Compound & Space group & Functional & Remark & Highest optical phonon frequency at Γ [cm⁻¹] \\
\hline
BaPa$_{2}$O$_{6}$ & P$\bar{3}$m1, #164 & r²SCAN & without LO-TO splitting & 712 \\